Calculated properties

crystal	space group	system	functional	remark	result
Al2SeS	Pmn21	neutral Se-on-S antisite, 32-atom cell, from the pure elements	PBEsol+D3(BJ)	doubtful: it includes the strain energy of another functional's geometry	defect formation energy 0.6 eV
3R-molybdenum disulphide	-	two-dimensional (2D) nanosheet, 5 layers	PBE+D3(BJ)	-	cleavage energy 0.6 J/m²
CN2Nb3	Amm2	vanadium substituting for Nb (next to 6 N), 6.67% V	r2SCAN+SOC	doubtful: the average over energy may be far from the value at the Fermi level itself, and can even change the other way	density of states within about 0.4 eV of the Fermi level 0.409 states/eV per atom
ordered Ga0.25Al0.75P0.5Sb0.5	P-4m2	-	HSE06@PBE	-	computed widest gap near the Fermi level 1.440 eV; computed gap between filled and empty levels 1.440 eV